DFT results

compound	system	method	remark	binding energy per atom relative to isolated adatoms (positive = bound) [eV]	dissociation energy for loss of one atom as an isolated adatom [eV]
4-atom Ni cluster on bare Ti-terminated TiN(111)	best structure from the search, no reaction with the substrate	PBEsol	the same calculation in r2SCAN+rVV10 missed its lab check; the program warned about an electronic state; the slab's magnetism may be an artefact	0.25	0.30